| Crystal | Symmetry | Case | Functional | Mean linear thermal expansion coefficient from 300 to 1600 K by molecular dynamics with a universal interatomic potential [ppm/°C] |
|---|---|---|---|---|
| Ta3GaC | Cmcm | temperature: 1600 | PET-MAD, by classical dynamics | 7.7 |
| hafnium tantalum nitride (HfTa₂N) | P4/nmm, tetragonal | temperature: 1600 | PET-MAD, by classical dynamics | 8.2 |
| Ca₄Ni₃(CN)₂C | C2/m, monoclinic | temperature: 1600 | PET-MAD, by classical dynamics | 16.5 |
| calcium manganese oxide (Ca₄Mn₂O₇) | Cmce, orthorhombic | temperature: 1600 | PET-OMat, by classical dynamics | 21.2 |
| Ti₂CdC MAX phase | - | temperature: 1600 | PET-MAD, by classical dynamics | 12.0 |
| hafnium aluminum carbide (Hf₂Al₄C₅) | R3̄m, rhombohedral | temperature: 1600 | PET-MAD, by classical dynamics | 9.4 |